According to SCAN+rVV10, a (10-10) slab of Sr2CaAg6 [P6/mmm] (t_film = 21.2 Å) has a density of states within about 0.2 eV of the Fermi level of 0.337 states/eV per atom. According to HSE06, the (11-20) surface of W6Ag [R-3] (11.9 Å film) has a density of states within about 0.2 eV of the Fermi level of 0.565 states/eV per atom. According to r2SCAN, a (010) slab of Y2Rh2Zn [C2/c] (t_film = 5.3 Å) has a density of states within about 0.2 eV of the Fermi level of 0.610 states/eV per atom. According to PBEsol, HfCu2In [Fm-3m] has a density of states within about 0.2 eV of the Fermi level of 0.323 states/eV per atom and a mean Fermi velocity of 7.277 10⁵ m/s. According to HSE06, a (101) slab of Ba4Sr4Ca5 [I4/m] (t_film = 5.5 Å) has a density of states within about 0.2 eV of the Fermi level of 1.221 states/eV per atom. At the MGGAC level, a (110) slab of HfFeRhAl [F-43m] (t_film = 10.8 Å) shows a density of states within about 0.2 eV of the Fermi level of 0.263 states/eV per atom, a spin polarisation near the Fermi level of -10.60 % and a largest spin moment on one atom of 2.389 μB. At the r²SCAN+SOC level, a sheet of HfZr2Se3Te3 [Cm] (1 layer) shows a density of states within about 0.2 eV of the Fermi level of 0.183 states/eV per atom. At the r2SCAN level, a (101) slab of RhPt2Zn3 [P4/mmm] (t_film = 11.4 Å) shows a density of states within about 0.2 eV of the Fermi level of 0.344 states/eV per atom. According to r2SCAN, SrNi2Ga2 [I4/mmm] has a density of states within about 0.2 eV of the Fermi level of 0.702 states/eV per atom. According to PBEsol, a (110) slab of Zr2Ni2In [Cmmm] (t_film = 11.3 Å) has a density of states within about 0.2 eV of the Fermi level of 0.838 states/eV per atom. At the r²SCAN+SOC level, a (110) slab of MnP-type palladium monogermanide [Pnma] (t_film = 9.1 Å) shows a density of states within about 0.2 eV of the Fermi level of 0.329 states/eV per atom. At the HSE06 level, a (110) slab of Sr2CaMg3 [P4/mmm] (t_film = 11.5 Å) shows a density of states within about 0.2 eV of the Fermi level of 0.778 states/eV per atom.